Computed values

Within PBEsol on rescaled r²SCAN geometries, an isolated 0.84 nm thick (100) slab of ScAl (space group #221) (5 atomic layers, both faces Al-terminated, 300 K, current along [011]) (remark: not checked against measurements) is found to have a ballistic conductance per width of 5.57 G₀/nm, a ballistic conductance per cross-sectional area of 0.516 ×10¹⁵ S/m², a ratio to the bulk's ballistic conductance per area of 1.35 and a ratio to the bulk's conductivity (at the same constant relaxation time) of 1.29. Within RPBE on rescaled r²SCAN geometries, an isolated 0.72 nm thick (0001) slab of TaN (tantalum nitride) (space group #187) (5 atomic layers, both faces Ta-terminated, with 6.7 F atoms/nm² adsorbed in an ordered layer on the top face, 300 K, current along [1-100]) (remark: not checked against measurements; functionals differ widely on its moments) is found to have a ballistic conductance per width (Fermi level shifted by -0.2 eV) of 6.54 G₀/nm, a ballistic conductance per width (Fermi level shifted by -0.1 eV) of 5.59 G₀/nm, a ballistic conductance per width (Fermi level shifted by +0.1 eV) of 3.73 G₀/nm and a ballistic conductance per width (Fermi level shifted by +0.2 eV) of 2.93 G₀/nm. An isolated 1.7 nm thick (110) slab of AuAl2 (purple plague) (space group #225) (8 atomic layers, 300 K, current along [1-10]) was studied in PBEsol on rescaled r²SCAN geometries (remark: not checked against measurements), where its ballistic conductance per width equals 15.2 G₀/nm, its ballistic conductance per cross-sectional area equals 0.692 ×10¹⁵ S/m², its ratio to the bulk's ballistic conductance per area equals 0.965 and its ratio to the bulk's conductivity (at the same constant relaxation time) equals 0.805. An isolated 1.19 nm thick (0001) slab of Co (cobalt) (space group #194) (6 atomic layers, with 9.6 H atoms/nm² adsorbed in an ordered layer on the top face, 300 K, current along [1-100]) was studied in GGA-PBEsol (remark: not checked against measurements), where its ballistic conductance per width (Fermi level shifted by -0.2 eV) equals 15.6 G₀/nm, its ballistic conductance per width (Fermi level shifted by -0.1 eV) equals 16.4 G₀/nm, its ballistic conductance per width (Fermi level shifted by +0.1 eV) equals 17.7 G₀/nm and its ballistic conductance per width (Fermi level shifted by +0.2 eV) equals 18.8 G₀/nm. Within RPBE on rescaled r²SCAN geometries, an isolated 3.9 nm thick (100) slab of PtAl (space group #198) (32 atomic layers, both faces Al/Pt-terminated and cut 0.92 Å above the next Al/Pt layer, 300 K, current along the less conductive in-plane <100> axis) (remark: not checked against measurements) is found to have a ballistic conductance per width (Fermi level shifted by -0.2 eV) of 16.3 G₀/nm, a ballistic conductance per width (Fermi level shifted by -0.1 eV) of 11.9 G₀/nm, a ballistic conductance per width (Fermi level shifted by +0.1 eV) of 8.62 G₀/nm and a ballistic conductance per width (Fermi level shifted by +0.2 eV) of 8.71 G₀/nm. Within PBEsol + non-self-consistent spin-orbit coupling on rescaled r²SCAN geometries, an isolated 4.09 nm thick (110) slab of WSi2 (tungsten disilicide) (space group #139) (18 atomic layers, 300 K, current along [1-1-1]) (remark: not checked against measurements) is found to have a ballistic conductance per width of 11.1 G₀/nm, a ballistic conductance per cross-sectional area of 0.211 ×10¹⁵ S/m², a ratio to the bulk's ballistic conductance per area of 1.29 and a ratio to the bulk's conductivity (at the same constant relaxation time) of 0.730. An isolated 0.8 nm thick (10-10) slab of Pd2Al3 (space group #164) (7 atomic layers, both faces Al-terminated, 300 K, current along [1-210]) was studied in RPBE on rescaled r²SCAN geometries (remark: not checked against measurements), where its ballistic conductance per width equals 4.79 G₀/nm, its ballistic conductance per cross-sectional area equals 0.456 ×10¹⁵ S/m², its ratio to the bulk's ballistic conductance per area equals 0.835 and its ratio to the bulk's conductivity (at the same constant relaxation time) equals 0.632.